First-principles data

Formula & Symmetry & System & Theory & Remark & Result \\
\hline
gas-phase dissociative electron attachment e⁻ + La(OH)(OEt)2 → La(OEt)2 + OH⁻ & - & - & PBE0-D3(BJ)//ωB97X-D3(BJ) & not checked against measurements & thermochemical threshold energy at 0 K 3.37 eV \\
(Li, P) co-doped layered hexagonal GaN with 12.5% Li and 12.5% P on the cation sites, layers held flat & - & stress-free, one quasi-random Ga36Li6P6N48 cell & LDA & the same calculation in HSE06 missed its lab check & calculated band gap (counting any defect levels) 0.60 eV \\
Si(100)-(2×1), with one NH2 and one H on each dimer, and every NH2 on the same side of the row & - & surface N atom (bonded to 2 H and Si, and to Si of the adsorbate; donating an H bond to N; 0.1 Å below the adsorbate-free surface's top heavy atom) beside intact adsorbed Si2Cl6, coverage 0.85 per nm² & r2SCAN on r2SCAN+rVV10 geometries & - & Bader charge of N (ground state) -1.70 e; Bader charge of N (with the core hole, counting its charge) -1.50 e \\
amorphous In-Zn-O with In:Zn = 1:5 & - & O atom (bonded to 4 Zn; 3.49 Å from the defect) at an O vacancy (charge 0; the missing O was bonded to 1 In and 3 Zn; nearest metals Zn at 1.5 Å, Zn at 2.0 Å, Zn at 2.4 Å, In at 2.5 Å and Zn at 3.1 Å) & r2SCAN & such values missed their lab check; a learned potential made the glass & quadrupole coupling C_Q of ¹⁷O -2.20 MHz; field-gradient asymmetry η 0.06 \\
ferroelectric Pca2_1 HfO$_2$(111) film sandwiched between Ru(0001) electrodes under short-circuit conditions & - & 6 cation planes thick, hcp Ru strained to fit the film, abrupt single-domain model, polarization counted from cubic fluorite, with 1/2 O removed and 1/2 F added for each outermost cation at its top interface, polarized away from the top interface & RPBE on r2SCAN+rVV10 geometries & not checked against measurements; includes any change in the interface's reconstruction & energy change from the stoichiometric interface (relative to O2 and F2 at 0 K, uncorrected) 0.01 eV per O replaced \\
diffusion of the pair of substitutional Al and a vacancy on Si sites along the (114)[1-10] symmetric tilt grain boundary in C11b WSi2 & - & - & PBEsol & not checked against measurements & migration barrier (along [1-10]) 1.88 eV; migration barrier (along [22-1]) 3.08 eV; migration barrier in the easiest direction minus the bulk's 1.21 eV; migration barrier in the easiest direction minus the bulk's, plus the segregation energy -0.88 eV \\
interstitial O at the interfaces of SiO$_2$ on both polar surfaces of Al$_{0.25}$Ga$_{0.75}$N & - & 0.5 Å into the amorphous SiO2 from interface 2, the N face, (000-1), of Al0.25Ga0.75N against SiO2, bonded to 1 Ga + 1 Si at charge +2, bonded to 1 Ga + 1 Si at charge -2 & HISS & one site in one model; the defect moves or rebonds away from this site; its depth differs with its charge; the same calculation in HSE06 missed its lab check & effective correlation energy U (charge 0) 2.67 eV \\
(101)-oriented alpha-cristobalite SiO$_2$ with 4.9 Q3 Si-OH surface sites per nm² & - & band of the Si-O stretch of O bonded to Al and Si (mixed with the Al-O stretch of O bonded to Al and Si; one mode per cell) at the reacting site before the step Al-O-H* + HfCl4 → Al-O-HfCl3* + HCl (earlier: AlMe3 monomer binds at O-H and loses Me as CH4, then H2O replaces the grafted group's Me with OH, releasing CH4 (twice)), 1.6 nm² cell & rev-vdW-DF2 & not checked against measurements & infrared intensity (per cell, field normal to the surface) 140 km/mol \\
reaction AlH3(N(CH3)3)* → AlH3* + N(CH3)3* on Rh(111) precovered with 1.9 acac per nm² & - & 1.57 nm² cell, acac: acetylacetonate & harmonic transition-state theory on RPBE//rev-vdW-DF2 & the barrier may be too high, as the path starts above the reactants' lowest state; only an estimate, as no saddle converged; may be too fast, as any rise to the separated fragments isn't counted & log10 of the reaction probability per collision from the gas (300 °C, if the layer doesn't block it) -7.8 \\
2-atom Nb cluster on bare β-Mo$_2$N(001) & - & lowest form found, unreacted with the surface & PBEsol & the same calculation in r2SCAN+rVV10 missed its lab check; rests on an intact structure that is metastable against reacting with the surface & binding energy per atom against isolated adatoms (positive if bound) 0.28 eV; energy to detach one atom as an isolated adatom 0.55 eV; energy per atom relative to the bulk metal 1.34 eV \\
non-crystalline In–Ga–Zn oxide with [In]:[Ga]:[Zn] = 1:4:1 & - & O atom (bonded to 2 Ga and 1 Zn; 3.04 Å from the defect) at an O vacancy (charge 0; the missing O was bonded to 1 In, 2 Ga and 1 Zn; nearest metals Ga at 1.5 Å, Zn at 1.8 Å, In at 2.3 Å, Ga at 2.8 Å and Zn at 3.1 Å) & r2SCAN & such values missed their lab check; a learned potential made the glass & quadrupole coupling C_Q of ¹⁷O 5.42 MHz; field-gradient asymmetry η 0.46 \\
3C-silicon carbide & #216 & gallium incorporated on the carbon sublattice (Ga$_{C}$), charge +1, 2 unpaired electrons & r2SCAN + T-matrix & not checked against measurements; the defect's scattering is probably a little low; a charged defect's resonance can depend on the cell's size; leaves out scattering by the defect's spin or reorientation; rough, as its electronic state depends on the k-points & lowest resonant phonon-scattering frequency (sharp or broad, from the scattering phase shifts) 4.0 THz \\
monoclinic HfO2 & P21/c & C on O's site next to Sr on Hf's site, in its lowest form at each charge & HSE06 & the pair may not be bound; the supercell may bias an open shell's anisotropy; not checked against measurements & change in formation energy at a hydrostatic volume change of -1.5% (charge -3, Fermi level at the valence band top) 439 meV; change in formation energy at a hydrostatic volume change of +1.5% (charge -3, Fermi level at the valence band top) -417 meV; change in formation energy at -2% biaxial strain in the (001) plane (charge -3, Fermi level at the valence band top) 980 meV; change in formation energy at +2% biaxial strain in the (001) plane (charge -3, Fermi level at the valence band top) -897 meV; change in formation energy at -1% strain under uniaxial stress along [100] (charge -3, Fermi level at the valence band top) 227 meV; change in formation energy at +1% strain under uniaxial stress along [100] (charge -3, Fermi level at the valence band top) -232 meV \\
P42/nmc tetragonal Hf$_{0.5}$Zr$_{0.5}$O$_2$ containing 12.5% aluminum and 6.25% molybdenum on the metal sites & - & stress-free, one quasi-random Hf13Zr13Al4Mo2O64 cell & r2SCAN & the same calculation in r2SCAN+rVV10 missed its lab check; the tetragonal cell is distorted, and is tetragonal only on average & mean static permittivity (at fixed strain) 29.9; lowest principal static permittivity (at fixed strain) 18.5; middle principal static permittivity (at fixed strain) 31.7; highest principal static permittivity (at fixed strain) 39.7 \\
V_O + H near the interface of m-HfO$_2$(001) on amorphous SiO$_2$ & - & 2.5 Å into the monoclinic HfO2 from interface 1 & HSE06 & one site in one model; a nearby site is lower; a lower state of another sort isn't counted; not checked against measurements & binding energy (positive if bound) relative to a free H atom (charge +1 before and after) 3.61 eV; binding energy (positive if bound) relative to a free H atom (Fermi level at mid-gap of monoclinic HfO2) 2.85 eV \\
bare Ru(0001) & - & gain peak (mostly the umbrella of CH3 bonded to Si; the higher in wavenumber of 2 such) in the infrared difference spectrum (after less before, reacting groups only, field normal to the surface, 20 cm-1 line width) of the step SiMe3* → SiMe2* + Me* (earlier: SiMe3(NMe2) dissociates at its bond to NMe2), 1.0 nm² cell & r2SCAN+rVV10 & such values missed their lab check in r2SCAN+rVV10; the product may have lower forms & harmonic wavenumber 1262 cm-1 \\
ordered Mg$_{0.75}$Cd$_{0.25}$Te & #215 & gold incorporated on the cadmium sublattice (Au$_{Cd}$), an ordered alloy & r2SCAN+rVV10 with HSE06 band edges + a polaron self-interaction correction & spin-orbit coupling matters here, and is left out; less sure for a partly filled d or f shell; may be too deep; the host's gap may be too narrow; this method missed its lab check & transition level above valence band (0/-1) 1.12 eV; transition level below conduction band (0/-1) 1.64 eV \\
a-InGaZnO$_4$ & - & O atom (bonded to 2 In, 1 Ga and 1 Zn; 3.80 Å from the defect) at an O vacancy with one H 2.7 Å away (charge -1; as H on metal; the missing O was bonded to 1 In and 3 Zn; the metals nearest to the vacant site are In at 1.4 Å, Zn at 2.2 Å, Zn at 2.4 Å, Zn at 3.0 Å and In at 3.2 Å) & r2SCAN & such values missed their lab check; a learned potential made the glass; metals trap two of the electrons, and in HSE06 such forms are almost never as stable as charge +1; includes a lasting rearrangement of the glass & quadrupole coupling C_Q of ¹⁷O 2.33 MHz; field-gradient asymmetry η 0.47 \\
cubic BN (F-43m) doped with C on 6.25% of the B sites (5.3×10²¹ cm⁻³) & - & periodic array of neutral dopants, at the undoped r2SCAN lattice, site symmetry 3m, no spin-orbit coupling & HSE06 on r2SCAN geometries & not checked against measurements; the valence band edge is ill-defined & shift on doping of the lowest level into which the valence band edge splits (minority spin) -1.313 eV; spectral weight of the lowest level into which the valence band edge splits (minority spin) 9 %; shift on doping of the second-lowest level into which the valence band edge splits (minority spin) -0.139 eV; spectral weight of the second-lowest level into which the valence band edge splits (minority spin) 64 %; shift on doping of the third-lowest level into which the valence band edge splits (minority spin) 0.795 eV; spectral weight of the third-lowest level into which the valence band edge splits (minority spin) 23 % \\
diamond-cubic germanium & #227 & hydrogen–tin complex (H$_{i}$–Sn$_{Ge}$), at the measured lattice, charge 0, spin 1/2, about C3v symmetry, nucleus: Ge with 4 Ge at 2.45 Å, 6.26 Å from the atom with the most spin, mean of 3 alike & PBEsol on HSE06 geometries & this charge is never the stable one; not a gapped ground state in this method; sensitive to the k-mesh; the isotropic part lacks core polarization & isotropic ⁷³Ge hyperfine coupling a -2.05 MHz; axial ⁷³Ge hyperfine coupling b (A∥ = a + 2b) -0.29 MHz \\
Al$_2$SiO$_5$ film on the GaN(0001) substrate & - & added Ge atom (bonded to 3 N at 2.02 to 2.06 Å; 0.6 Å into the GaN from the interface at the Ga face (0001) of GaN) at a Ga dangling bond (backed by three N) with Ge in place of the Ga (charge 0; 0.6 Å into the GaN from the interface at the Ga face (0001) of GaN) in a stack & HSE06 ΔSCF & atoms' shifts narrowly missed their lab check; one small model of the interface & difference of the Ge 2p binding energy from that of gaseous GeH4 (the solid's counted from the valence band maximum of GaN, and the gas's from the vacuum level) -8.98 eV \\
ethanoic acid adsorbed on an uncovered rhenium (0001) surface & - & coverage 0.95 per nm², intact & vdW-DF2 & at best metastable, as a reacted form is lower in r2SCAN+rVV10 & shortest bond from adsorbate O to surface Re 2.32 Å \\
non-crystalline In–Ga–Zn oxide with [In]:[Ga]:[Zn] = 2:1:3 & - & Zn atom (bonded to 4 O; 3.93 Å from the defect) at two interstitial H from a split H2 (charge 0; as one H on metal and a hydroxyl; the metals nearest to either H are Zn at 1.7 Å, Zn at 1.8 Å, Zn at 2.2 Å, In at 2.6 Å and In at 2.8 Å) & LAK on r2SCAN geometries & such values missed their lab check; a learned potential made the glass & quadrupole coupling C_Q of ⁶⁷Zn 23.6 MHz \\
baddeleyite (zirconia) & - & oxygen–niobium complex (O$_{i}$–Nb$_{Zr}$), charge 0, spin 1/2, about C1 symmetry, nucleus: O with 3 Zr at 2.04 to 2.18 Å, 2.56 Å from the atom with the most spin & HSE06 & this charge is never the stable one & net p spin on the atom (in its PAW sphere) 0.025 electrons \\
ordered In$_{0.25}$Al$_{0.75}$P & #215 & zirconium incorporated on the indium sublattice (Zr$_{In}$), an ordered alloy & HSE06 & less sure for a partly filled d or f shell; the host's gap may be too narrow; this method missed its lab check & transition level above valence band (+1/0) 1.71 eV; transition level below conduction band (+1/0) 0.70 eV \\
H:Si$_{0.5}$Ge$_{0.5}$(100)-(2×1) with both atoms of every dimer singly H-terminated & - & Cl atom (in Cl3Zr; bonded to Zr; one of 3 alike) of the adsorbed product of the step Si-H* + ZrCl4 → Si-ZrCl3* + HCl, coverage 0.82 per nm² & HSE06 ΔSCF on r2SCAN+rVV10 geometries & not checked against measurements; one random arrangement of the alloy; the product may have lower forms & core-level Cl 2p3/2 binding-energy shift (relative to Cl bonded to Zr in gaseous ZrCl4) -2.01 eV \\
magnesium oxide & #225 & hydrogen incorporated on the oxygen sublattice (H$_{O}$), charge +1 & PBEsol (partly with r2SCAN force constants) + T-matrix & not checked against measurements; the defect's scattering is probably a little low; a charged defect's resonance can depend on the cell's size & lowest resonant phonon-scattering frequency (sharp or broad, from the scattering phase shifts) 11 THz \\
TaF$_5$* on Al$_3$Ta(110) (Al-terminated) with 17.9 Ta per nm² pre-adsorbed & - & 1.4 nm² cell & r2SCAN+rVV10//rev-vdW-DF2 & the same calculation in rev-vdW-DF2 missed its lab check on clean surfaces; an adsorbed state may be short-lived; it may split as it lands & adsorption energy (negative if bound) -5.45 eV; change in adsorption energy from the clean surface (positive if weaker) -2.88 eV \\
IrAl & Pm-3m & Y migration by the vacancy mechanism, on Ir's site, paired with a vacancy of Ir & RPBE on r2SCAN geometries & not checked against measurements; an upper bound; activation energies built on it missed their lab check & migration barrier (in all three dimensions) 3.74 eV; top of the highest hop in which the guest moves (above the lowest guest-vacancy pair) 1.36 eV \\
hexagonal lanthanum oxide & #164 & vacancy–silicon complex (Vac$_{O}$–Si$_{La}$), charge 0, spin 1/2, on the O site with 4 La at a mean 2.39 Å, about Cs symmetry, nucleus: La with 6 O at 2.38 to 2.76 Å, with the most spin, mean of 2 alike & HSE06 & this charge is never the stable one & net spin on the atom (in its Voronoi cell) 0.186 electrons; net s spin on the atom (in its PAW sphere) 0.003 electrons; net p spin on the atom (in its PAW sphere) 0.009 electrons; net d spin on the atom (in its PAW sphere) 0.057 electrons; net f spin on the atom (in its PAW sphere) 0.011 electrons \\
wurtzite gallium nitride & - & scandium–manganese complex (Sc$_{Ga}$–Mn$_{Ga}$), charge +1, spin 3/2, about Cs symmetry, nucleus: Ga with 4 N at 1.93 to 1.98 Å, 3.25 Å from the atom with the most spin, mean of 2 alike & PBEsol on HSE06 geometries & - & net spin on the atom (in its Voronoi cell) 0.008 electrons \\
gas-phase oxidative addition Ru(CH3)Cp(CO) + Cl2 → Ru(CH3)CpCl2(CO) & - & - & ωB97X-D3(BJ) & - & Hirshfeld charge on the Ru in the first reactant 0.32 e; Cl-Cl distance (reacting bond in the second reactant) 1.98 Å; Cl-Cl Mayer bond order (reacting bond in the second reactant) 1.10; Hirshfeld charge on the Cl at the reaction site in the second reactant 0 e \\